According to WC, ReCo₃ (space group #194) (with the lattice vectors of ReIr₃) has a spin polarization near the Fermi level of 7.22 % and a largest single-site spin moment (m_max) of 0.832 Bohr magnetons.